Computed values

- cubic Al₃GaMn₄Nb₄Ru₄ (P-43m, No. 215): r2SCAN meta-GGA (remark: doubtful: it includes the strain energy of another functional's geometry) mixing enthalpy with respect to F-43m NbMnRuGa and F-43m NbMnRuAl -1.877 meV atom⁻¹